r2SCAN+rVV10 predicts that the reaction N-H* + Ge(NMe2)4 → N-Ge(NMe2)3* + HNMe2 (first ligand exchange) on β-Si₃N₄(0001) slab with 6.0 NH₂ and 6.0 NH surface sites per nm² (slab area 1.50 nm² per cell) (remark: charges from the smooth valence density) has a Bader charge on the reacting H atom in the transition state of 0.53 e and a Bader charge on the reacting Ge atom in the transition state of 2.07 e.
RPBE//rev-vdW-DF2 gives Cu(acac)2* → Cu(CH₃C(O)CHC(CH₂)O)(acac)* + H* (acac = acetylacetonate) on the Al-terminated θ-CuAl₂(001) face with a preadsorbed CH₃CH(CH₂)CH₃ layer of 2.7 per nm² (1.83 nm² cell, acac: acetylacetonate) (remark: the surface itself rearranges; the layer rearranges into a higher form than its reference, and a lower one may exist; it may split as it lands; the search may have missed a lower arrangement of the layer) a barrier height from the adsorbed reactant to the transition state of 1.32 eV.
HSE06-D3(BJ)//r2SCAN+rVV10 gives the reaction La(PF3)* + PF3(g) → La(PF3)2* at a top La atom (originally bonded to 8 Cl) on LaCl₃(10-10) surface (1.96 nm^2 surface supercell) (remark: not checked against measurements; a state may be metastable) a ΔE_uptake of the ligand of 0.65 eV.
r2SCAN+rVV10//rev-vdW-DF2 predicts that the surface reaction IrF₆_ads → IrF₅_ads + F_ads on Ir(211) with 7.3 × 10¹⁴ cm⁻² of preadsorbed NH (cell cross-section 1.09 nm^2) (remark: the same calculation in rev-vdW-DF2 missed its lab check on clean surfaces' barriers; includes a transfer of charge that depends on the cell, and is probably overstated; the layer rearranges into a higher form than its reference, and a lower one may exist) has a barrier height from the adsorbed reactant to the transition state of 0.40 eV.
r2SCAN with semicore states gives an O atom (bonded to 2 In and 1 Ga at 1.85 to 2.12 Å) in amorphous In-Ga-O with In:Ga = 2:1 (melt-quench model no. 8, without defects) (remark: such values missed their lab check; a learned potential made the glass) a NQCC C_Q for ¹⁷O of 5.90 MHz.
r²SCAN gives a vacancy of Si next to interstitial H in 4H-SiC in P63mc (in its lowest form at each charge) (remark: not checked against measurements) a min eig(P_ij), elastic dipole tensor, q = -2, E_F − E_VBM = 0 (positive for expansion) of 0.0 eV, a second-largest principal value of the elastic dipole tensor P_ij at q = -2 with the Fermi level at the valence band edge (positive sign for expansion) of 3.6 eV and a most positive principal value of the elastic dipole tensor for charge state -2, Fermi level pinned at the VBM (positive for an expansive defect) of 12.6 eV.
PBEsol predicts that perovskite CaTiO₃ with 1 Mg and 2 Nb both substituting for Ti per 8 formula units (lowest-energy configuration found, zero stress, space group P1, pseudocubic axes a ≤ b ≤ c, single-domain response at 0 K and constant strain) (remark: the same calculation in r2SCAN+rVV10 missed its lab check; the cell is polar, so this may be a frozen ferroelectric's response; r2SCAN+rVV10 overestimates undoped CaTiO3's permittivity) has a ΔD/(ε_0 ΔE) along b between E = ±1 MV/cm of 150, a P_ind along b (E = 1 MV/cm, stiffer sense) of 11.32 μC/cm², a dielectric energy density at 1 MV/cm applied in the less easily polarised sense of the b axis of 4.46 J/cm³, a field-induced polarization at 1 MV/cm along b in the softer sense of 15.04 μC/cm² and an energy stored per unit volume in a 1 MV/cm field along the softer of the ±b directions of 4.35 J/cm³.
r2SCAN+rVV10 gives a single Pb adatom on graphene a shortest interatomic distance to C at the top of the lowest hopping barrier of 2.94 Å, a transition-state height above the clean surface's topmost atom, for the lowest-barrier hop of 2.90 Å, a Bader charge at the saddle point of the lowest-barrier hop of 0.14 e and an absolute Hirshfeld spin moment of the adatom at the saddle point of the easiest hop of 1.61 Bohr magnetons.
r²SCAN gives Mg on Ga's site with added H near the interface of Al2O3 on GaN(0001) (distance from interface 1 3.5 Å, within GaN, (0001) Ga-face in contact with Al₂O₃) (remark: one site in one model; shallow levels aren't counted; its depth differs with its charge) a charge state stable throughout the band gap of GaN of 0.00 e.
B3LYP-D4/C-PCM gives the second intermediate in the aqueous cleavage of the Al-P bond of Al(OH)2(H2O)-PH2 (a cluster model of AlP) by H3PO4 (3 further explicit waters, etchant at 1 mol/L, a path on which the metal first binds the new group; at this point: with the bond whole and a new group other than water on the metal) a r(Al–P_leaving) of 2.377 Å.
HSE06 on r2SCAN geometries predicts that an O atom (bonded to 1 In, 1 Ga and 1 Zn; 3.32 Å from the defect) at an O vacancy holding one H (charge -1; as H on metal; the missing O was bonded to 1 In and 2 Ga; nearest metals In at 1.8 Å, Ga at 1.8 Å, Ga at 2.4 Å, Ga at 3.2 Å and Ga at 3.3 Å) in In-Ga-Zn oxide (amorphous, 1:4:1 metal atomic ratio) (remark: such values missed their lab check; a learned potential made the glass; metals trap two of the electrons, and in HSE06 such forms are almost never as stable as charge +1) has a NQCC C_Q for ¹⁷O of 5.30 MHz.
DD-RSH-CAM predicts that a manganese atom occupying a bismuth lattice site in rhombohedral Bi₂Se₃ (remark: a further charge may be stable; this method missed its lab check) has a q_max (stable charge states) of 0.00 e and a lowest stable charge state q of -1 e.
HSE06 on r2SCAN geometries gives an O atom (bonded to 4 In; to 3 In without the defect; 3.98 Å from the defect) at an O vacancy with one H 3.6 Å away (charge -1; as H on metal; the missing O was bonded to 3 In and 1 Zn; the metals nearest to the vacant site are In at 1.7 Å, In at 2.0 Å, In at 2.3 Å, In at 3.5 Å and In at 3.9 Å) in In-Ga-Zn oxide (amorphous, 10:1:1 metal atomic ratio) (remark: such values missed their lab check; a learned potential made the glass; it may ionize in a larger cell; metals trap two of the electrons, and in HSE06 such forms are almost never as stable as charge +1) a NQCC C_Q for ¹⁷O of 2.47 MHz.
transition-state theory on r2SCAN+rVV10 gives one Kr atom in amorphous MgAl₂O₄ network (at one cell's bottleneck, in a ring of 4 Al, 2 Mg and 6 O atoms, centred 1.55 Å from the nearest atom of the undisturbed glass, closest contact Kr to Al 2.59 Å) (remark: not checked against measurements; a learned potential made the glass; bonds of the glass change; a lower path may be missing; uncertain by an order of magnitude or more; a real film may be far more permeable) a base-10 logarithm of the gas permeability of that cell in mol/(m·s·Pa) at 25 °C in the dilute limit of -102.8, a base-10 logarithm of the gas permeability of that cell in mol/(m·s·Pa) at 200 °C in the dilute limit of -70.1 and a base-10 logarithm of the gas permeability of that cell in mol/(m·s·Pa) at 400 °C in the dilute limit of -53.5.
r2SCAN+rVV10 predicts that antipolar orthorhombic (Pbca) Hf0.5Zr0.5O2 with La on 9.38% of the cation sites and P on 9.38% of the cation sites (stress-free, one quasi-random Hf13Zr13La3P3O64 cell) has an effective coordination number around La of 6.8, a mean interatomic distance from La to its bonded neighbors of 2.408 Å, an effective coordination number around Hf of 6.2, a mean interatomic distance from Hf to its bonded neighbors of 2.118 Å, an effective coordination number around Zr of 6.2 and a mean interatomic distance from Zr to its bonded neighbors of 2.129 Å.
HSE06 gives interstitial hydrogen near the interface between Si₄O₅N₂ and Si(001) (1.3 Å into Si from interface 1, 1 N bond(s) at q = +1, 1 Si bond(s) at q = -1) (remark: one site in one model; its depth differs with its charge; this method missed its lab check; includes rebonding) a ΔQ between the relaxed geometries of charge states +1 and -1 of 6.0 amu^½ Å.